First-principles data

We ran HISS on a •O=Hf2 center near the interface of a-HfO2 with single-layer WSe2 (1.2 Å into the amorphous HfO2 from interface 2) (remark: one site in one model; shallow levels aren't counted) and found that its equilibrium defect charge for any Fermi-level position within the band gap of monolayer WSe2 is -1 e.